{"compound": "bulk BP (F-43m) in which S substitutes for 3.12% of the P (N_S = 1.3×10²¹ cm⁻³)", "system": "periodically repeated neutral dopants, lattice constants fixed at the undoped r2SCAN values, no SOC", "method": "TASK on r²SCAN geometries", "remark": "the same calculation in HSE06 missed its lab check", "computed ΔEg (undoped host, same electron density, jellium background) [eV]": -0.019, "optical mass of the pristine host at the same free-electron density with compensating jellium [mₑ]": 0.386, "unscreened free-carrier plasma energy of the undoped crystal with as many electrons and a uniform neutralising background [eV]": 2.19}
{"compound": "GaSb:Te (F-43m, N_Te = 5.5×10²⁰ cm⁻³, 3.12% of Sb sites)", "system": "without spin-orbit coupling, r2SCAN+rVV10 cell size and shape kept as before doping, periodically spaced neutral dopants", "method": "LAK on r²SCAN geometries", "remark": "the same calculation in HSE06 missed its lab check", "computed ΔEg (undoped host, same electron density, jellium background) [eV]": -0.005}